First-principles data

formula	symmetry	case	functional	remark	surface energy σ [J m-2]	experiment
Cr3S4-type tricobalt tetraselenide	-	(001) facet, t_film = 15.8 Å	DFT (PBEsol)	-	1.28	-
AlTaO4 (aluminum tantalate)	P2/c	(001) facet, t_film = 4.9 Å	CHGNet 0.3.0 (machine-learned potential)	-	0.92	-
CuPt-ordered InGaSb2	R3m	(11-20) surface, 6.7 Å film	DFT (PBEsol)	-	0.50	-
ilmenite-type lithium niobate	R-3	(11-20) facet, t_film = 5.2 Å	SevenNet-l3i5 (machine-learned potential)	-	0.46	-
MgAl2	P-3m1	(11-20) surface, 7.4 Å film	SevenNet-l3i5 (machine-learned potential)	-	0.66	-
Nb2V2CN3	Imm2	(100) facet, t_film = 7.2 Å	MACE-MPA-0 (machine-learned potential)	-	2.03	-
WGeSi	I4mm	(110) facet, t_film = 9.2 Å	PET-OMat-S (machine-learned potential)	-	1.72	-
Pd4Au3Ag2In3	Imm2	(010) surface, 6.3 Å film	r2SCAN meta-GGA	doubtful: it includes the strain energy of another functional's geometry	1.12	-
TaS	P-6m2	(11-20) surface, 6.5 Å film	BLYP	doubtful: it includes the strain energy of another functional's geometry	0.70	-
AlGa2B3N6	Cm	(010) facet, t_film = 4.3 Å	DFT (PBEsol)	-	1.49	-
MgO2 (magnesium peroxide)	R-3m	(11-20) facet, t_film = 4.8 Å	DFT (PBEsol)	-	1.56	-
RuCuAl4	R-3m	(11-20) facet, t_film = 8.2 Å	MACE-MPA-0 (machine-learned potential)	-	1.15	-
Al (aluminum)	Fm-3m	(001) facet, t_film = 22.1 Å	r2SCAN meta-GGA	-	1.14	Al (Fm-3m): mean surface energy = 1.08 J/m² (at the melting point)
LaYSi	I4/mmm	(100) facet, t_film = 8.9 Å	PET-MAD-S 1.6 (machine-learned potential)	-	0.97	-
IrRhAl2	P4/mmm	(110) facet, t_film = 10.5 Å	r2SCAN meta-GGA	-	2.05	-
PdNiSi	P3m1	(11-20) facet, t_film = 7.9 Å	DFT (PBEsol)	-	1.58	-
Li2RhGa	F-43m	(110) facet, t_film = 6.3 Å	DFT (PBEsol)	-	1.15	-
ordered Sc0.8In0.2N	Immm	(010) facet, t_film = 6.8 Å	rev-vdW-DF2	doubtful: it includes the strain energy of another functional's geometry	1.36	-
ordered W0.5Mo0.5	Cmmm	(010) facet, t_film = 4.5 Å	WC	doubtful: it includes the strain energy of another functional's geometry	3.22	-
CuPt-ordered In0.5Ga0.5As	R3m	(11-20) facet, t_film = 12.5 Å	PET-OMAD-S (machine-learned potential)	-	0.52	-
Si3As3N	P6_3/m	(0001) facet, t_film = 9.6 Å	revTPSS	doubtful: it includes the strain energy of another functional's geometry	0.04	-
ordered In0.5Ga0.5N	Pmn2_1	(100) facet, t_film = 6.8 Å	PET-OMat-S+D3(BJ) (machine-learned potential)	-	1.60	-
FeB-type hafnium monosilicide	-	(100) facet, t_film = 17.1 Å	r2SCAN meta-GGA	-	2.63	-
ordered AlP0.5As0.5	R3m	(11-20) facet, t_film = 3.9 Å	PET-OMat-S (machine-learned potential)	-	0.62	-